Computed values

When NaLi2F3 (Immm) (at p = 4.5 GPa) is calculated with DFT-PBEsol, the volume is 9.1 Å³/atom.
When CaMnO2 (C2/m) ((001) biaxial strain, ε = -1.6%) is calculated with DFT-PBE, the lattice constant a is 5.614 Å, the lattice constant b is 3.249 Å, the lattice constant c is 5.682 Å, the density is 4.317 g/cm³, the mean distance to the nearest neighbour is 2.278 Å and the shortest distance from Mn to its first shell of neighbours is 2.256 Å.
When PbHfO2S (P4/mmm) (at p = 15 GPa) is calculated with rev-vdW-DF2 (remark: doubtful), the hole mass (harmonic mean over directions) is 0.171 m_e.
We ran DFT-PBEsol on HfTi2NbN4 (Pmm2) (at p = 3 GPa) and found that its volume is 10.1 Å³/atom.